Simulation summary

At the HSE06+D3(BJ) level, HfZrSe2Te2 (C2/m) (-0.8% biaxial strain in the (100) plane) shows a mean density of states in a window of roughly ±0.2 eV centred on EF of 0.099 states/eV per atom, an energy relative to the unstrained structure of 1.321 meV/atom and an average in-plane normal stress (+ tensile, − compressive) of -0.951 GPa.
At the BEEF-vdW level, InGa2B2Bi5 (R3m) (on the lattice of InGa2B2Sb5) shows a mean density of states in a window of roughly ±0.2 eV centred on EF of 0.198 states/eV per atom.
At the HSE06 hybrid DFT level, CN4Ta3Ti2 (#187) shows a mean density of states in a window of roughly ±0.2 eV centred on EF of 0.213 states/eV per atom, a spin polarization P close to the Fermi level of 49.77 % and a maximum spin magnetic moment on a single atom of 0.449 Bohr magnetons.
According to r2SCAN meta-GGA, Ti4Al (I4/m) (on the lattice of Zr4Al) has a mean density of states in a window of roughly ±0.2 eV centred on EF of 1.128 states/eV per atom, a spin polarization P close to the Fermi level of 5.48 %, a maximum spin magnetic moment on a single atom of 0.485 Bohr magnetons, a direction-averaged ωp of 2.531 eV, an in-plane Drude plasma frequency of 2.417 eV and an unscreened plasma frequency along c of 2.745 eV.
At the HSE06 hybrid DFT level, MnNiSi4 (#123) shows a mean density of states in a window of roughly ±0.2 eV centred on EF of 0.239 states/eV per atom.
At the r2SCAN+SOC level, CGeSi (#156) (at 6 GPa) shows a mean density of states in a window of roughly ±0.2 eV centred on EF of 0.172 states/eV per atom.
At the DFT (PBEsol) level, CLu3Sn (#221) (on the lattice of Sc3SnC) shows a mean density of states in a window of roughly ±0.2 eV centred on EF of 0.333 states/eV per atom, a direction-averaged ωp of 3.662 eV and an orientation-averaged ρλ product of 19.55 10⁻¹⁶ Ω m².
According to HSE06 hybrid DFT, AuV8 (#139) (+2% biaxial strain in the (001) plane, other dimensions held) has a mean density of states in a window of roughly ±0.2 eV centred on EF of 0.710 states/eV per atom, an energy relative to the unstrained structure of 14.73 meV/atom and an average in-plane normal stress (+ tensile, − compressive) of 8.303 GPa.